DFT results

monoclinic Ba₆La₂Ga₄O₁₅ (Cc, monoclinic) was studied in r2SCAN, of the electrons alone, at long wavelengths, where its linear birefringence equals 0.010 and its refractive index equals 1.986.
Within r2SCAN, of the electrons alone, at long wavelengths, hexagonal Sc₂Sn₃O₉ (P6₃/mcm, hexagonal) is found to have a linear birefringence of 0.164 and a refractive index of 2.046.
Zn3V2O8 (Cmce) was studied in r2SCAN, of the electrons alone, at long wavelengths, where its linear birefringence equals 0.037 and its refractive index equals 2.141.
Within HSE06, of the electrons alone, at long wavelengths, monoclinic bismuth scandium oxide is found to have a linear birefringence of 0.091 and a refractive index of 2.196.
Within r2SCAN, of the electrons alone, at long wavelengths, monoclinic CaGa₄O₇ (C2/c, monoclinic) is found to have a linear birefringence of 0.043 and a refractive index of 1.775.
LuTiO3Br (C2/m) was studied in HSE06, of the electrons alone, at long wavelengths, where its linear birefringence equals 0.102 and its refractive index equals 2.073.